First-principles data

Calculations on CaSc2Rh3 (P4/mmm) with PET-OMat-S (machine-learned potential) yield a bulk modulus of 101 GPa.

With r²SCAN+D4, we obtain for SrCaZn (P4/nmm) a near-Fermi-level density of states (DOS, window half-width ≈ 0.2 eV) of 1.071 states/eV per atom.

With r²SCAN+rVV10, we obtain for Ti6Mo2CuNi3 (I4mm) a near-Fermi-level density of states (DOS, window half-width ≈ 0.4 eV) of 1.029 states/eV per atom.

Calculations on PdAu (Pmma) with r2SCAN meta-GGA yield a transverse wave speed cT in a polycrystalline solid of 1.653 km s⁻¹ and an elastic-constant Debye temperature TD of 219.3 K.

With DFT-LDA, we obtain for AuNi (Pm-3m) a near-Fermi-level density of states (DOS, window half-width ≈ 0.2 eV) of 1.202 states/eV per atom and a mean Fermi velocity ⟨vF⟩ of 2.831 10⁵ m/s.

Calculations on CsKH2Br4 (I422) (cell parameters taken from CsKH2Cl4) with HSE06 hybrid DFT yield an avg. NN distance rNN of 2.130 Å and an average first-shell bond length around the Br site of 1.685 Å.

Calculations on CuAu-I ordered In0.5Ga0.5As (P-4m2) (under uniaxial strain of +3% in the [001] direction) with MS2 (remark: doubtful: the gap is so narrow that the bands may be crossed or inverted) yield a calculated electronic band gap of 0.1 eV. When unstrained In0.5Ga0.5As (alloy, F-43m) is measured, the band gap is 0.81 eV.

With r2SCAN meta-GGA, we obtain for PbCd3TeSSe2 (Cm) (on the lattice of PbZn3TeSSe2) a softest optical mode frequency at q = 0 (negative if unstable) of 15.20 1/cm and a static refractive index n(0) averaged over directions of 2.920.